hexagonal V3Re4N6 [#187] was studied in PBEsol, where its energy of formation equals -0.68 eV/atom.